First-principles data

When a complex of the N vacancy and Ca substituting for Al in Al1 N1 (charge -1, spin 1/2, about C1 symmetry, nucleus: Al with 4 N at 1.89 to 1.91 Å, 3.02 Å from the atom with the most spin) is calculated with DD-PBE0 on HSE06 geometries (remark: the isotropic part lacks core polarization), the isotropic ²⁷Al hyperfine coupling a is 13.8 MHz and the axial ²⁷Al hyperfine coupling b (A∥ = a + 2b) is 1.22 MHz.